compound; space group; system; method; remark; result
HfCuGe2 (hafnium copper germanide); P4/nmm, tetragonal; (101) slab, 6.9 Å thin film; HSE06; -; electronic DOS in a window of about ±0.2 eV centered on the Fermi energy 0.459 states/eV per atom
Fe-Co-Pt-Ni compound Fe4CoPt2Ni; P4mm, tetragonal; (110) slab, 9.4 Å thin film; HSE06; -; "electronic DOS in a window of about ±0.2 eV centered on the Fermi energy 0.254 states/eV per atom; maximum spin magnetic moment on a single atom 3.666 Bohr magnetons"
Sr-Ca compound Sr3Ca5; R-3m, rhombohedral; (11-20) slab, 10.0 Å thin film; TM; doubtful; electronic DOS in a window of about ±0.2 eV centered on the Fermi energy 1.567 states/eV per atom
Ta-Al compound Ta6Al7; -; (10-11) film, ≈13 Å thick, Al → Si substitution at the outermost Al sites; PBEsol; -; electronic DOS in a window of about ±0.2 eV centered on the Fermi energy 0.620 states/eV per atom
Nb-V-Ru compound Nb4VRu; P4/mmm, tetragonal; -; PBEsol; -; "electronic DOS in a window of about ±0.2 eV centered on the Fermi energy 0.890 states/eV per atom; G_VRH 53.00 GPa; E_Hill 146.6 GPa; elastic constant C11 298.3 GPa; elastic constant C12 181.1 GPa; elastic constant C13 151.5 GPa"
Sr-Pd-Al compound SrPd2Al; R-3m, rhombohedral; (10-10) slab, 10.0 Å thin film; r2SCAN+rVV10; doubtful; electronic DOS in a window of about ±0.2 eV centered on the Fermi energy 0.472 states/eV per atom
WRu2Si; -; (110) film, about 8 Å thick (on the ordered crystal's own axes), with Ni for the outermost Ru; LDA; doubtful; electronic DOS in a window of about ±0.2 eV centered on the Fermi energy 0.611 states/eV per atom
LuNiAl2; Cmcm; -; r2SCAN+rVV10; -; electronic DOS in a window of about ±0.2 eV centered on the Fermi energy 0.373 states/eV per atom
Y2SiS(001) surface; I4_1/amd, tetragonal; 11.3 Å thin film; optB88-vdW; -; electronic DOS in a window of about ±0.2 eV centered on the Fermi energy 0.138 states/eV per atom
NiHfAs2; -; (001) film, about 13 Å thick (on the ordered crystal's own axes), with P for the outermost As; LDA; -; electronic DOS in a window of about ±0.2 eV centered on the Fermi energy 0.526 states/eV per atom
Sc2NiGa; P4/mmm; (110) surface, 9.1 Å film; LDA; -; electronic DOS in a window of about ±0.2 eV centered on the Fermi energy 0.829 states/eV per atom
SrPt2SnAs; P21/m; (010) surface, 8.9 Å film; r2SCAN; -; electronic DOS in a window of about ±0.2 eV centered on the Fermi energy 0.478 states/eV per atom